formula	space group	case	method	remark	result
V_N near the SiO2/Si3N4 interface	-	3-coordinated site (all Si) in amorphous Si3N4, 0.7 Å away from interface 1	hybrid DFT (HSE06)	one site in one model; shallow levels aren't counted; the defect moves or rebonds away from this site	stable defect charge at E_F − E_V = 0, with E_V that of a-Si3N4 1 e; stable charge state with the Fermi level at the conduction band minimum of a-Si3N4 -1 e
gas-phase dissociation CF3CF2CH3⁻ (much stretched) → CF3CF2CH2 + H⁻	-	parent molecule: 1,1,1,2,2-pentafluoropropane	ωB97M-V//ωB97X-D3(BJ)	not checked against measurements; the ion is at best metastable	0 K dissociation energy 2.80 eV
Au_5 cluster supported on a MoS2 monolayer	-	energetically preferred 3D or upright adsorption geometry	r2SCAN+rVV10	-	minimum intra-cluster Au-Au bond length 2.63 Å; shortest bond length to surface S 2.32 Å; Bader charge transfer from the cluster to the support (positive when the cluster loses electrons) 0.09 e; Σm_Hirshfeld over the cluster atoms (spin only) 0.3 μ_B; E_adh (vs. isolated cluster at its as-adsorbed geometry, positive if bound) 2.49 eV
the aqueous reaction HF + Ge(OH)(GeH3)2(SiH3) → GeF(OH)(GeH3)2 + SiH4	-	undissociated molecules at 1 mol/L in pure water, no explicit solvent	LC-ωPBE-D3(BJ)/SMD//B3LYP-D4	checked against only a few measurements; the continuum hydrates HF too weakly	free energy of reaction ΔG_r (T = 25 °C) -51.5 kJ mol⁻¹
short-circuited Pt(111)/wurtzite GaN(0001)/Pt(111) capacitor	-	single-domain film of 8 cation layers, abrupt interfaces, fcc-Pt coherently strained to the film	PBEsol in Quantum ESPRESSO on r2SCAN+rVV10 geometries	not checked against measurements	out-of-plane electric field E_film (negative if opposed to the polarization P) 0.4 MV/cm
rutile TiO2 with 2 Ti replaced by Al and 1 oxygen vacancy in a supercell of 12 formula units	-	most stable arrangement identified, cell fully relaxed at 0 GPa	HSE06 on r2SCAN+rVV10 geometries	not checked against measurements	energy relative to 0.833 rutile TiO2 + 0.083 corundum Al2O3 132.2 meV per formula unit
the gas-phase oxidative addition IrCl3 + SiH4 → IrH(SiH3)Cl3	-	-	ωB97X-D3(BJ)	spin-contaminated	singlet TS entropy with respect to the isolated reactants (step 1 of 2, 298 K, 1 bar) -132.6 J/(mol K); zero-point vibrational energy (ZPVE) of the transition state relative to the separated reactants for singlet step 1 of 2 2.1 kJ mol⁻¹
gaseous Ru(cod)	-	name: (1,5-cyclooctadiene)ruthenium	binary-encounter-Bethe (BEB) theory on Hartree-Fock orbitals with an ωB97M-V threshold	not checked against measurements; Hartree-Fock's electronic state may differ from DFT's	total ionisation cross section σ_ion for 50 eV electrons 26.2 Å²; total ionisation cross section σ_ion for 70 eV electrons 27.4 Å²; total ionisation cross section σ_ion for 100 eV electrons 26.6 Å²; total ionisation cross section σ_ion for 200 eV electrons 21.0 Å²; total ionisation cross section σ_ion for 500 eV electrons 12.3 Å²; total ionisation cross section σ_ion for 1000 eV electrons 7.45 Å²
β-trisilicon tetranitride	-	substitutional Sb impurity at the N site, charge -3, spin 1/2, on the N site with 3 Si at a mean 1.74 Å, about C1 symmetry, nucleus: N with 3 Si at 1.71 to 1.82 Å, 4.61 Å from the atom with the most spin	DD-PBE0 on HSE06 geometries	this charge is never the stable one	isotropic ¹⁴N hfcc 11.3 MHz; ¹⁴N dipolar HFCC A_dip (A∥ = A_iso + 2A_dip) 1.18 MHz; ¹⁴N nuclear quadrupole coupling constant -2.33 MHz; local spin population from Voronoi analysis 0.029 electrons
free-standing wurtzite (P6_3mc) AlN(0001) slab with 2 cation layers	-	bare, faces named by its polarization as cut	r2SCAN+rVV10	not checked against measurements; the film left that phase as it relaxed, and what it became depends on the search	average Bader charge on the cations of cation plane 1, counting from the surface with positive polarization charge 2.41 e; average Bader charge on the cations of cation plane 2, counting from the surface with positive polarization charge 2.41 e
cubic metallic rhodium (Rh)	Fm-3m	freestanding 1.14 nm (100) film, slab of 6 atomic layers, ordered N adlayer (6.9 atoms/nm²) on the top surface, 300 K, transport along [001]	RPBE on rescaled r2SCAN geometries	not checked against measurements	ballistic electrical conductance per unit transverse length 22.5 G₀/nm; Sharvin conductance per unit area 1.51 ×10¹⁵ S/m²; bulk-normalized ballistic conductance per area 0.648; electrical conductivity normalized to the bulk value for the same constant relaxation time 0.375; ballistic conductance ratio G/G_clean (same crystallographic direction) 0.819
Zn(C2H5)2 + HCl → Zn(C2H5)Cl + C2H6 (gas-phase protonolysis)	-	-	transition-state theory with Eckart tunneling on CCSD(T)//ωB97X-D3(BJ)	the same calculation in ωB97M-V missed its lab check on rates; its basis overbinds saddles with such heavy atoms, so the barrier is probably too low	log₁₀[k_∞(100 °C)/(cm³ molec⁻¹ s⁻¹)] -16.6; log₁₀[k_∞(200 °C)/(cm³ molec⁻¹ s⁻¹)] -15.9; log₁₀[k_∞(300 °C)/(cm³ molec⁻¹ s⁻¹)] -15.4; log₁₀[k_∞(400 °C)/(cm³ molec⁻¹ s⁻¹)] -15.0